Calculations on a neutral O vacancy in Ti3IrO (I4/mcm) (30-atom cell) with r2SCAN+D3(BJ)-ATM yield a near-Fermi-level density of states (DOS, window half-width ≈ 0.4 eV) of 0.741 states/eV per atom.